Within r²SCAN, the (100) surface of MgZn2S3 [Cmc21] (5.8 Å film) is found to have an electron affinity χ of 3.1 eV.

Within PBEsol, Co substituting for Fe in Sc2FeS4 [I41/amd] (1 in 4) is found to have an a-axis length of 7.294 angstrom, a c lattice constant of 10.31 angstrom, a mean distance between the dopant and its 4 nearest neighbours of 2.256 angstrom and a per-atom volume change ΔV/V0 of -0.515 %.

the Al3CuRu2 (100) surface [Pmma, orthorhombic] (10.4 Å thick layer) was studied in PET-OMAD-S (machine-learned potential), where its surface energy equals 2.0 J/m².

Within PBEsol, vacancy-ordered double perovskite rubidium hexachlorostannate(IV) is found to have a static εr of 8.

AlZr3Se [Cmcm, orthorhombic] was studied in PBEsol, where its atomic volume equals 21 Å³ per atom.

Within DD-r2SCANH, Al6S2OSe6 [Imm2, orthorhombic] is found to have a calculated band gap of 4.5 eV.

Within r2SCAN+rVV10, Ga3K [F222, orthorhombic] is found to have a calculated maximum gap around the Fermi energy of 0.400 eV and a calculated energy of the lowest unoccupied state relative to the highest occupied state of 0.400 eV.

TlIn4I5 [Immm] was studied in MACE-MPA-0 (machine-learned potential), where its G_VRH equals 4.95 GPa, its E_VRH equals 13.32 GPa, its ν (Hill average) equals 0.345, its isotropic aggregate VP equals 2.078 km s⁻¹, its polycrystalline transverse sound velocity equals 1.010 km s⁻¹ and its elastic-constant Debye temperature TD equals 95.40 K.

SrPbGe [Pnma] was studied in r²SCAN, where its atomic volume equals 30 Å³ per atom.

A substitutional Zn impurity at the Cd site (Zn_Cd) in a sheet of cadmium diiodide (1 out of 16) was studied in HISS, where its electron affinity χ equals 3.5 eV.

A nanosheet of ordered Zr0.5Ti0.5I2 was studied in HLE16 (remark: doubtful: the cells may be in different spin or electronic states, so their differences needn't come from the stated change), where its calculated maximum gap around the Fermi energy equals 0.212 eV.

Within PBEsol, the neutral Al vacancy (V_Al) (site 3 of 4) in Al4In2P5As [P3m1, trigonal] (supercell of 48 atoms) (remark: doubtful: the moment doesn't fit the electron count, so bands are partly filled on this k-mesh) is found to have a calculated maximum gap around the Fermi energy of 0.955 eV and a calculated energy of the lowest unoccupied state relative to the highest occupied state of 0.000 eV.

BaSrPbGe [C2] was studied in HSE06, where its calculated band gap equals 0.0 eV.

Within r²SCAN, a slab model of the (10-10) surface of Ag5Pt (approximately 13 Å in thickness, {11-20}-oriented with respect to the parent hexagonal axes) is found to have a mean density of states in a window of roughly ±0.2 eV centred on EF of 0.263 states/eV per atom.

the Cd2Cu9Ca (100) surface [P4/mbm, tetragonal] (8.3 Å thick layer) was studied in HSE06 (remark: doubtful: it includes the strain energy of another functional's geometry), where its surface energy equals 1.2 J/m².

The (100) surface of Fr2PtH2 [I4/mmm] (8.8 Å film) was studied in HISS (remark: doubtful: it includes the strain energy of another functional's geometry), where its surface energy equals 0.4 J/m².

Within r²SCAN, Be25As2Te27 [R3m, rhombohedral] (dopants far apart) is found to have a shortest As···As pair distance d_min of 6.996 angstrom.

The neutral N vacancy (V_N) (next to 4 W) in WTiN2 [P3m1, trigonal] (supercell of 32 atoms) was studied in r2SCAN+SOC, where its mean density of states in a window of roughly ±0.4 eV centred on EF equals 0.485 states/eV per atom.

Within AM05, the (10-10) surface of ScAuSn [P63mc] (15.7 Å film) is found to have a mean density of states in a window of roughly ±0.2 eV centred on EF of 0.370 states/eV per atom.

Al5Co4Fe [P4/mmm, tetragonal] was studied in r²SCAN, where its E_form equals -0.5 eV atom⁻¹.

Within optPBE-vdW, a slab model of the (11-20) surface of Ge3C (parent-cubic {110} orientation, thickness of about 7 Å, with replacement of the outermost germanium by silicon) is found to have a mean density of states in a window of roughly ±0.2 eV centred on EF of 0.424 states/eV per atom.

Within PBEsol, a (010) film of BaZnP (about 12 Å thick (on the ordered crystal's own axes), with Cd for the outermost Zn) is found to have an ionisation energy of 3.1 eV.

A neutral Ba vacancy (site 2 of 2) in Ba8Sb5Te [I-4] (28-atom cell, from the pure elements) was studied in HSE06 (remark: doubtful: it includes the strain energy of another functional's geometry), where its ΔEf equals 4.2 eV.

Within HISS, the (11-20) surface of TaMo2CN2 [P-6m2] (7.2 Å film) is found to have a WF of 4.7 eV.